{"compound": "B5P2AsSb2", "space_group": "R3m", "system": "R3m order with 0% unlike pairs", "method": "HSE06 hybrid DFT", "energy relative to the R3m order with 25% unlike pairs [meV/atom]": 1.504}
{"compound": "ordered ZnSe0.5Te0.5", "space_group": "R3m, rhombohedral", "system": "ordered, space group R3m, 38% unlike pairs", "method": "HSE06 hybrid DFT", "energy relative to the R3m order with 25% unlike pairs [meV/atom]": 0.822}
{"compound": "C2SiTi", "space_group": "R3m, rhombohedral", "system": "ordered, space group R3m, 50% unlike pairs", "method": "r2SCAN meta-GGA", "energy relative to the R3m order with 25% unlike pairs [meV/atom]": 45.39}
{"compound": "InGaP2", "space_group": "R3m", "system": "R3m order with 12% unlike pairs", "method": "PET-MAD-S 1.6+D3(BJ) (machine-learned potential)", "energy relative to the R3m order with 25% unlike pairs [meV/atom]": -0.958}